Simulation summary

tetragonal Ti2N [P42/mnm, no. 136], cleavage fracture on (100) planes, anti-rutile-type structure, cut between atomic planes 0.46 Å apart, with Ti outermost on both sides
functional: r2SCAN meta-GGA
remark: r2SCAN probably overstates the clean faces' magnetism
traction at a rigid opening displacement of 1.4 Å: 19.1 GPa
traction at a rigid opening displacement of 1.9 Å: 11.6 GPa
traction at a rigid opening displacement of 2.6 Å: 8.31 GPa
traction at a rigid opening displacement of 3.6 Å: 4.39 GPa